First-principles data

[DFT (PBEsol)] Al6PAs3Sb2 (P-4m2): atomic volume = 24.4 Å³ per atom